Interstitial Cd in diamond cubic Si in Fd-3m (charge +1, spin 1/2, about Td symmetry, nucleus: Si with 4 Si at 2.34 to 2.35 Å, 4.88 Å from the atom with the most spin, mean of 4 alike) was studied in HSE06 (remark: this charge is never the stable one; probably depends on the cell's size), where its Voronoi spin population of the atom equals 0.042 electrons, its integrated s spin density inside the atomic PAW sphere equals 0.008 electrons and its net p-electron spin within the atom's projector augmented-wave sphere equals 0.014 electrons.
A carbon interstitial (C$_\text{i}$) in zincblende silicon carbide (3C polytype, charge +1, spin 1/2, about D2 symmetry, nucleus: Si with 4 C at 1.87 to 1.89 Å, 7.35 Å from the atom with the most spin, mean of 4 alike) was studied in r²SCAN on HSE06 geometries, where its Voronoi spin population of the atom equals 0.002 electrons.
A phosphorus vacancy defect (Vac$_\text{P}$) in zincblende indium phosphide (charge 0, spin 1/2, about D2d symmetry, nucleus: P with 4 In at 2.55 to 2.57 Å, 2.57 Å from the atom with the most spin, mean of 8 alike) was studied in r²SCAN on HSE06 geometries (remark: this charge is never the stable one; a mean over unlike nuclei or directions), where its Voronoi spin population of the atom equals 0.042 electrons.
Within PBEsol on HSE06 geometries, the vacancy–magnesium complex (Vac$_\text{N}$–Mg$_\text{Si}$) in β-silicon nitride (charge 0, spin 1/2, on the N site with 3 Si at a mean 1.73 Å, about Cs symmetry, nucleus: Si with 3 N at 1.69 Å, 3.42 Å from the atom with the most spin) (remark: this charge is never the stable one) is found to have a Voronoi spin population of the atom of 0.230 electrons.
Zr on Si's site next to interstitial H in α-quartz SiO2 in P3221 (charge 0, spin 1/2, about C1 symmetry, nucleus: Si with 4 O at 1.61 to 1.62 Å, 4.93 Å from the atom with the most spin) was studied in PBEsol on HSE06 geometries (remark: this charge is never the stable one), where its Voronoi spin population of the atom equals 0.006 electrons.
Within PBEsol on HSE06 geometries, Al on Si's site next to a vacancy of O in Si2N2O in Cmc21 (charge 0, spin 1/2, about C1 symmetry, nucleus: Si with 3 N at 1.71 Å, with the most spin) (remark: this charge is never the stable one) is found to have a Voronoi spin population of the atom of 0.408 electrons.
Within r²SCAN on HSE06 geometries, carbon substituting for oxygen (C$_\text{O}$) in m-zirconium dioxide (charge +1, spin 1/2, on the O site with 3 Zr at a mean 2.09 Å, about C1 symmetry, nucleus: O with 4 Zr at 2.12 to 2.30 Å, 2.6 Å from the atom with the most spin) (remark: this charge is never the stable one) is found to have a Voronoi spin population of the atom of 0.024 electrons.
Within HSE06, carbon substituting for oxygen (C$_\text{O}$) in wurtzite zinc oxide in #186 (charge +1, spin 3/2, about C3v symmetry, nucleus: Zn with 4 O at 1.96 to 1.99 Å, 3.81 Å from the atom with the most spin, mean of 6 alike) (remark: this charge is never the stable one) is found to have a Voronoi spin population of the atom of -0.001 electrons, an integrated s spin density inside the atomic PAW sphere of -0.001 electrons and a net p-electron spin within the atom's projector augmented-wave sphere of -0.001 electrons.
Within DD-PBE0 on HSE06 geometries, N on O's site next to N on O's site in alpha-Al2O3 in R-3c (charge +1, spin 1/2, about C1 symmetry, nucleus: Al with 4 O at 1.76 to 2.22 Å and 2 N at 1.86 to 2.05 Å, 2.05 Å from the atom with the most spin) is found to have a Voronoi spin population of the atom of 0.022 electrons.
Within HSE06, a vacancy of Ge next to a vacancy of Ge in diamond-cubic Ge in Fd-3m (at the measured lattice, charge -3, spin 1/2, about C1 symmetry, nucleus: Ge with 3 Ge at 2.50 to 2.52 Å, 5.36 Å from the atom with the most spin) (remark: probably depends on the cell's size; sensitive to the k-mesh) is found to have a Voronoi spin population of the atom of 0.025 electrons, an integrated s spin density inside the atomic PAW sphere of 0.013 electrons, a net p-electron spin within the atom's projector augmented-wave sphere of 0.010 electrons and an integrated d spin density inside the atomic PAW sphere of -0.001 electrons.
Within HSE06, a phosphorus–gallium divacancy (Vac$_\text{P}$–Vac$_\text{Ga}$) in zincblende gallium phosphide (charge +1, spin 1/2, about Cs symmetry, nucleus: P with 4 Ga at 2.36 to 2.38 Å, 3.84 Å from the atom with the most spin) is found to have a Voronoi spin population of the atom of 0.039 electrons, an integrated s spin density inside the atomic PAW sphere of 0.002 electrons and a net p-electron spin within the atom's projector augmented-wave sphere of 0.024 electrons.
Within DD-PBE0 on HSE06 geometries, the vacancy–titanium complex (Vac$_\text{In}$–Ti$_\text{In}$) in bixbyite indium(III) oxide in #206 (charge -1, spin 1/2, on the In site with 6 O at a mean 2.18 Å and the In site with 6 O at a mean 2.19 Å, about C1 symmetry, nucleus: In with 6 O at 2.13 to 2.23 Å, 4.7 Å from the atom with the most spin) (remark: this charge is never the stable one) is found to have a Voronoi spin population of the atom of 0.000 electrons.
Within DD-PBE0 on HSE06 geometries, copper substituting for gallium (Cu$_\text{Ga}$) in β-gallium(III) oxide (charge 0, spin 1, on the Ga site with 6 O at a mean 2.00 Å, about Cs symmetry, nucleus: Cu with 6 O at 1.94 to 2.05 Å, part of the defect and with the most spin) is found to have a Voronoi spin population of the atom of 1.107 electrons.
Carbon substituting for oxygen (C$_\text{O}$) in baddeleyite-type hafnia (charge -1, spin 1/2, on the O site with 4 Hf at a mean 2.20 Å, about C1 symmetry, nucleus: Hf with 6 O at 2.05 to 2.29 Å and 1 C at 2.18 Å, 2.18 Å from the atom with the most spin) was studied in HSE06 (remark: this charge is never the stable one), where its Voronoi spin population of the atom equals 0.018 electrons, its integrated s spin density inside the atomic PAW sphere equals 0.001 electrons, its net p-electron spin within the atom's projector augmented-wave sphere equals 0.002 electrons and its integrated d spin density inside the atomic PAW sphere equals 0.009 electrons.
The vacancy–boron complex (Vac$_\text{Si}$–B$_\text{Ge}$) in zincblende SiGe (an ordered alloy, charge 0, spin 1/2, about Cs symmetry, nucleus: Si with 4 Ge at 2.40 to 2.41 Å, 6.08 Å from the atom with the most spin, mean of 2 alike) was studied in DD-PBE0 on HSE06 geometries, where its Voronoi spin population of the atom equals 0.020 electrons.